{"formula": "ScZrMn₃Co", "sg": "No. 186", "xc": "PBEsol+DMFT at 600 K with a fixed double counting", "magnetic ions' share of the states at the poorer edge of the gap by DMFT, taken as 0 if there is no gap or a wide band sets it [%]": 0.00}
{"formula": "Ti4Fe3Zn5", "sg": "P-6m2", "case": "j: 0.57, double counting: fixed, bands: r2scan, kelvin: 600", "xc": "r2SCAN+DMFT at 600 K with J = 0.57 eV and a fixed double counting", "magnetic ions' share of the states at the poorer edge of the gap by DMFT, taken as 0 if there is no gap or a wide band sets it [%]": 0.00}